According to DFT (LDA), a neutral Zn vacancy in orthorhombic ZnTi3O (space group Cmcm) (pure-element reservoirs, 30-atom supercell) (remark: doubtful: it includes the strain energy of another functional's geometry) has a formation energy of 2.59 eV.
At the MACE-MPA-0 (machine-learned potential) level, a substitutional Si impurity at the As site in tetragonal Pd5MnAs (space group P4/mmm) (substitution level 1/4) shows a substitution energy of -0.74 eV.